Simulation summary

Calculations on BeCd3STe3 [P3m1] with r2SCAN yield an electron effective mass m* of 0.16 m₀.
Calculations on GeLi2MgTe4 [I-4] with AM05 yield a directionally averaged hole effective mass (harmonic mean) of 0.399 m₀.
Calculations on Ba2MoNZn [P4/mmm] with PBEsol yield a net magnetic moment μ of 0.29 μ_B/atom.
Calculations on AlN2Y [P3m1] ((10-10)-plane biaxial strain: -1.5%) with LDA (VWN) yield a calculated Eg (direct) of 2.385 eV.
With r2SCAN, we obtain for CNNbV [P4/nmm] a ΔHf of -0.85 eV/atom.
With optB88-vdW, we obtain for Rh3Ge2 [P-3m1] a DOS near EF (about ±0.2 eV) of 0.303 states/eV per atom.
Calculations on IrNiPtTa [Pmmm] with r2SCAN yield a V/N of 14.3 Å³/atom.
Calculations on CaGa3La2 [P4/mmm] (under uniaxial strain of -1.2% in the [001] direction) with PBEsol yield a V/N of 24.8 Å³/atom.
Calculations on AlB3N4 [P-4m2] (pressurized to 6 GPa) with HSE06+BSE yield a real part of the complex refractive index at 589 nm with excitonic effects of 2.153.
With PET-OMat-S (machine-learned potential), we obtain for AlInMgTe4 [I-4] a V/N of 35.0 Å³/atom.
Calculations on BaO3Pb2 [Imma] with LAK yield a directionally averaged hole effective mass (harmonic mean) of 0.749 m₀.
Calculations on AlBTaTi2 [P4/mmm] with PET-MAD-S 1.6 (machine-learned potential) yield a C44 of 71.40 GPa, a Voigt-Reuss-Hill Poisson ratio ν_VRH of 0.260, a longitudinal wave speed cL in a polycrystal of 6.478 km/s, a speed of sound (shear waves, polycrystal) of 3.687 km/s and a ΘD (elastic) of 489.4 K.
With N12, we obtain for AlCuPtRu [F-43m] a compression modulus of 208 GPa.
With HSE06+D3(BJ), we obtain for InGeAsS [P3m1] (remark: doubtful) an electron effective mass m* of 0.13 m₀.
Calculations on CaSbSn2 [P4/mmm] ((001)-plane biaxial strain: -3%) with PBEsol yield a V/N of 25.5 Å³/atom.
Calculations on MgSnZn [F-43m] with PBEsol (remark: without LO-TO splitting) yield an ω_max(Γ) of 200 cm⁻¹.
With rVV10, we obtain for CaZnSi [Imma] (on the lattice of CaAlSi) a DOS near EF (about ±0.2 eV) of 0.368 states/eV per atom.
With PBEsol, we obtain for Heusler GaNbRu2 a lowest ω_opt(Γ) (< 0 if imaginary) of 190.5 cm⁻¹.
With PBEsol, we obtain for ZnY2F8 [C2/m] a V/N of 13.1 Å³/atom.
Calculations on B2FeMn3 [Fmm2] with r2SCAN-L yield a DOS near EF (about ±0.2 eV) of 1.005 states/eV per atom.
With r2SCAN, we obtain for B4InNSb4 [R3m] a ΔHf of 0.21 eV/atom.
Calculations on Mg2SnZn2Te5 [Imm2] with DSH yield a calculated E_gap of 1.67 eV.
With r2SCAN, we obtain for PtRuScZr [F-43m] ((001)-plane biaxial strain: -1%) a lowest ω_opt(Γ) (< 0 if imaginary) of 106.3 cm⁻¹.
Calculations on Ca3O4Zn [Pm-3m] with PBEsol yield a V/N of 12.7 Å³/atom.